crystal & symmetry & case & functional & computed electronic band gap [eV] & experiment \\
\hline
TlCaCl3 & #62 & - & DD-RSH-CAM with spin-orbit coupling & 6.37 & - \\
Ag2Se & #63 & - & HSE06 & 0.98 & Ag2Se (β): band gap = 0.07 eV \\
CsRbPd2F6 & #97 & NM calculation & r2SCAN+rVV10 & 0.00 & - \\
Rb2TaBr6 & #225 & - & r2SCAN+rVV10 & 0.25 & - \\
hollandite-type KCr4O8 & - & - & HSE06 & 0.00 & - \\
RbAcSiSe4 & #4 & - & r2SCAN+rVV10 & 2.71 & - \\
BaNiSiO4 & #33 & - & r2SCAN+U & 3.31 & - \\
Mo2NiC2 & I4/mmm & - & r²SCAN & 0.00 & - \\
BaSn3S4 & #160 & - & HSE06 & 0.62 & - \\
BaTiS3 & #186 & start: r²SCAN & GW (G0W0 from r2SCAN) & 0.85 & BaTiS3 (hexagonal, P63cm): band gap = 0.3 eV (approximate value) \\
ordered KGe0.5Si0.5 & #15 & - & HSE06 & 1.53 & - \\
KBe2F5 & #150 & - & HSE06 & 9.64 & - \\